First-principles data

Calculations on Tm at the Zn position (TmZn) in monoclinic Zn3MgO4 (Cm) (Wyckoff 2a (0.25, 0, 0.91), at the chemical potential limit that most favors the defect) with r²SCAN with HSE06 band edges yield an E_form (E_F at midgap) of -0.11 eV. Calculations on interstitial H in AgZn2InTe4 (I-42m) (in the growth that favours it most) with r²SCAN+rVV10 with HSE06 band edges yield an E_form (E_F at midgap) of 1.93 eV. Calculations on interstitial H (H_i) in orthorhombic MgCu2SiS4 (Pmn21) (at the defect's most favorable μ limit) with r²SCAN with HSE06 band edges yield an E_form (E_F at midgap) of 1.81 eV. With r²SCAN, we obtain for the monoclinic Au2PtBa8 (221) surface (C2/m) (Au termination above Ba) an outward relaxation of surface Au atoms relative to the slab center of -0.29 Å. Calculations on the rhombohedral TiSc2CaO6 (11-20) surface (R3) (2 O termination above O, from the bulk band edges) with r²SCAN yield a CBM depth below vacuum of 2.5 eV. With r²SCAN with HSE06 band edges, we obtain for Zn at the Cu position (ZnCu) in monoclinic CuLiCO3 (P21/c) (at the defect's most favorable μ limit) a defect formation energy at the valence band maximum (q = +1) of 0.56 eV, a defect formation energy at the valence band maximum (q = 0) of 2.29 eV and a defect formation energy at the valence band maximum (q = -1) of 4.33 eV. Calculations on La at the Ca position (LaCa) in orthorhombic ZnCaO2 (Pna21) (at the defect's most favorable μ limit) with r²SCAN with HSE06 band edges yield a defect formation energy at the valence band maximum (q = +1) of -2.54 eV and a defect formation energy at the valence band maximum (q = 0) of 1.23 eV. Calculations on the monoclinic Cd3Te2Se (101) surface (Cc) (Cd termination above CdTe2Se, from the bulk band edges) with r²SCAN+rVV10 yield a CBM depth below vacuum of 4.6 eV.